Simulation summary

Within PET-OMat-S (machine-learned potential), ZrSiC2 (Pmc21) (remark: doubtful: the cell and its end members may not have kept one structure) is found to have a ΔH_mix relative to SiC (P63mc) and ZrC (P63mc) of 326.6 meV atom⁻¹.